Crystal & Space group & System & Method & Remark & Result \\
\hline
Ba2BiSbO6 & R-3 & CB electrons & r2SCAN with spin–orbit coupling & - & Seebeck coefficient at 900 K and a carrier concentration of 1e+18 cm⁻³ -648 μV/K; Seebeck coefficient at 900 K and a carrier concentration of 1e+19 cm⁻³ -451 μV/K; Seebeck coefficient at 900 K and a carrier concentration of 1e+20 cm⁻³ -261 μV/K; Seebeck coefficient at 900 K and a carrier concentration of 1e+21 cm⁻³ -106 μV/K \\
RbLiNpCl6 & P-31c & - & r2SCAN+rVV10 & without LO-TO splitting & top zone-centre optical mode 328 cm⁻¹ \\